Calculated properties

formula & space group & system & method & remark & result \\
\hline
cubic BAs & F-43m & Y dopant on a B site, charge state +2, off-center Y, free-carrier scattering neglected, defect concentration 1×10²⁰ cm⁻³ & HSE06 (partly with r2SCAN force constants) + T-matrix and Boltzmann transport & the same calculation in r2SCAN missed its lab check on dopants that give free carriers; rough, as its electronic state depends on the k-points; the force constants are rough & avg. phonon-defect scattering rate (ΔIFC only, f = 1.5 THz) 3.7 ns⁻¹; avg. phonon-defect scattering rate (ΔIFC only, f = 2 THz) 60 ns⁻¹; avg. phonon-defect scattering rate (ΔIFC only, f = 3 THz) 51 ns⁻¹; avg. phonon-defect scattering rate (ΔIFC only, f = 4 THz) 140 ns⁻¹; avg. phonon-defect scattering rate (ΔIFC only, f = 6 THz) 99 ns⁻¹; avg. phonon-defect scattering rate (ΔIFC only, f = 8 THz) 100 ns⁻¹ \\
ZnInGaO4 & R3m & Ti on In's site, ordered model, charge +1, no free-carrier scattering, 1e20 defects/cm³ & PBEsol (partly with r2SCAN force constants) + T-matrix and Boltzmann transport & the same calculation in r2SCAN missed its lab check on dopants that give free carriers; the defect's scattering is probably a little low; the real, disordered material conducts heat much less well & avg. phonon-defect scattering rate (ΔIFC only, f = 1.5 THz) 0.82 ns⁻¹; avg. phonon-defect scattering rate (ΔIFC only, f = 2 THz) 6.6 ns⁻¹ \\